Computed values

Formula & Symmetry & Functional & Result \\
\hline
TiVO$_4$ (titanium vanadium oxide) & P1, No. 1 & r2SCAN+U & E$_{form}$ -2.85 eV/atom \\
CsRbPbS$_2$ (cesium rubidium lead sulfide) & C2/m, No. 12 & HSE06 & calculated min. direct gap 1.89 eV; bandgap calculated with spin–orbit coupling (SOC) 1.53 eV; calculated smallest same-k valence-to-conduction gap with SOC 1.84 eV \\
TiPt9Zn2 & P4/mmm & r2SCAN & mean Bader charge on titanium atoms 1.70 e; mean Bader charge on platinum atoms -0.36 e; mean Bader charge on zinc atoms 0.78 e \\
TlSrVO$_4$ (thallium strontium vanadium oxide) & P2$_1$2$_1$2$_1$, No. 19 & r2SCAN shifted to the HSE06 gap & RI (long-wavelength limit) 2.10; electronic part of the relative permittivity (ε$_{el}$) 4.42; real part of the complex refractive index at 589 nm 2.17; zero-frequency electronic birefringence Δn(0) 0.015; birefringence Δn at 589 nm 0.016; Abbe number 23 \\